DFT results

| Crystal | Space group | System | Theory | Remark | Result |
|---|---|---|---|---|---|
| hydroxylated α-cristobalite SiO₂(101) with 4.9 single silanols per nm² | - | reaction OH* + CF3COOH → O2CCF3* + H2O (surface group's replacement), 1.63 nm² slab cell | ωB97M-V//r2SCAN+rVV10 with a CCSD(T) cluster correction | not checked against measurements | adsorption energy before reaction (negative if bound) -0.85 eV; reaction energy (from the separated reactants to the separated products) 0.06 eV; reaction energy (from the separated reactants to the adsorbed products, before desorption) -0.46 eV; desorption energy of the gaseous product 0.52 eV |
| freestanding Hf₀.₅Zr₀.₅O₂ membrane with (101) faces and 6 cation layers, derived from the tetragonal P42/nmc polymorph | - | indexed on a 3.6 × 3.6 × 5.2 Å cell, Hf and Zr in alternate planes, bare, doped with 1 Si for Hf per 45 Å² cell, dopants in the outermost cation layer | one-shot HSE06 on r2SCAN+rVV10 orbitals and geometries | not checked against measurements; the doped film is only metastable | solution energy (taking up α-cristobalite and giving off monoclinic HfO2) 0.838 eV per Si |
| I_N in free-standing monolayer h-BN | - | - | r2SCAN+rVV10 | a further charge may be stable | most stable charge with Fermi level in mid gap 0.00 e |
| AlH(CH₃)F on Al-terminated RuAl(100) | - | - | rev-vdW-DF2 | - | Al-F bond length within the adsorbate 1.84 Å; Al-H bond length within the adsorbate 1.76 Å |
| tetragonal (P42/nmc) HfO2 with Gd on 6.25% of the cation sites, Ti on 3.12% of the cation sites and compensating vacancies on 1.56% of the O sites | - | stress-free, one quasi-random Hf29Gd2TiO63 cell | r2SCAN+rVV10 | this method missed its lab check | mean static permittivity (at fixed strain) 39.2; lowest principal static permittivity (at fixed strain) 20.8; middle principal static permittivity (at fixed strain) 45.0; highest principal static permittivity (at fixed strain) 51.8 |
| LaNi2Sn2 | I4/mmm | r2SCAN structure | DFT (PBEsol) | - | mean Fermi velocity 4.97 ×10⁵ m/s |
| gas-phase dissociation AgCl(PMe3) → Ag(PMe3) + Cl | - | - | ωB97M-V//ωB97X-D3(BJ) | not checked against measurements | bond dissociation energy at 0 K 4.62 eV |
| H_i in a stack of amorphous SiO₂ between Ru(0001) electrodes at 1.1 excess O per square nanometre | - | distance to the outermost electrode plane 1.1 Å, interface 1, sheet density 10.5×10¹³ cm⁻² | DFT (PBEsol) | one site in one model | number of Bader electrons that the electrode gains from the defect -0.23; Bader charge of the H atom -0.24 e |